First-principles data

According to PBE+D3, In3SbBi2 [Pmm2, #25] (+1% equibiaxial strain in (001)) has an atomic volume of 30.7 Å³ per atom.